Computed values

compound, case, functional, remark, dissociation energy D_0 [eV]
gas-phase dissociation InH3⁺ (in loosely held pieces) → InH2⁺ + H, -, ωB97M-V//ωB97X-D3(BJ), not checked against measurements, 0.07
the gas-phase dissociation MoCpH(CO)3⁻ (rearranged) → MoH(CO)3⁻ + Cp, -, ωB97M-V//ωB97X-D3(BJ), not checked against measurements; far from the other functionals, 2.40
gas-phase dissociation Hf(OiPr)4⁻ → Hf(OiPr)3⁻ + OiPr, -, ωB97M-V//ωB97X-D3(BJ), not checked against measurements; the ion is at best metastable, 4.21
gas-phase dissociation Rh(Me-amd)(C2H4)2⁻ → Rh(C2H4)2⁻ + Me-amd, "Me-amd: N,N'-dimethylacetamidinato", ωB97M-V//ωB97X-D3(BJ), not checked against measurements, 2.42
gas-phase dissociation GaMe3(NCMe)⁻ → GaMe3⁻ + MeCN, NCMe: acetonitrile, ωB97M-V//ωB97X-D3(BJ), not checked against measurements, 0.77
the gas-phase dissociation AsH2Et⁺ → AsH2⁺ + C2H5, -, ωB97M-V//ωB97X-D3(BJ), not checked against measurements, 3.06
the gas-phase dissociation Mo(CO)5(PH3)⁺ → Mo(CO)4(PH3)⁺ + CO, -, ωB97M-V//ωB97X-D3(BJ), not checked against measurements; far from the other functionals, 1.46
the gas-phase dissociation GaCl2(dmae)⁻ (rearranged) → GaCl2 + dmae⁻, dmae: 2-dimethylaminoethoxo, ωB97M-V//ωB97X-D3(BJ), not checked against measurements, 3.44
gas-phase dissociation BCl2(OiPr)⁻ → BCl2 + OiPr⁻, -, ωB97M-V//ωB97X-D3(BJ), not checked against measurements; the ion is at best metastable; a dipole-bound anion wouldn't show in this basis, 3.85
loss of a neutral N atom from gaseous NI⁺ to give I⁺, -, ωB97M-V//ωB97X-D3(BJ), not checked against measurements; spin-contaminated, 2.05
gas-phase dissociation CH2FCH=CH2⁺ → C2H3 + CH2F⁺, parent molecule: 3-fluoropropene, ωB97M-V//ωB97X-D3(BJ), not checked against measurements, 3.50
the gas-phase dissociation BCl2(NMe2)⁺ → BCl(NMe2)⁺ + Cl, -, ωB97M-V//ωB97X-D3(BJ), not checked against measurements, 2.42
gas-phase cleavage of the parent ion ZrOBr2⁺ into the fragment ion ZrOBr⁺ and atomic Br, -, ωB97M-V//ωB97X-D3(BJ), not checked against measurements, 1.41
gas-phase dissociation GaMe2(SiMe3)⁺ → GaMe(SiMe3)⁺ + CH3, -, ωB97M-V//ωB97X-D3(BJ), not checked against measurements, 1.07
gas-phase reaction SbO2F⁻ → SbOF + O⁻, -, ωB97M-V//ωB97X-D3(BJ), not checked against measurements, 3.95
the gas-phase dissociation InBr3(SMe2)⁺ (in loosely held pieces) → InBr3 + Me2S⁺, -, ωB97M-V//ωB97X-D3(BJ), not checked against measurements; DFT may falsely share the charge between the ion's pieces, 0.58